Calculated properties

Ag₉InSn₂ (P6̄m2) (+3% biaxial strain in the (0001) plane) was studied in rev-vdW-DF2, where its D(E) averaged from about 0.4 eV below to about 0.4 eV above EF equals 0.316 states/eV per atom.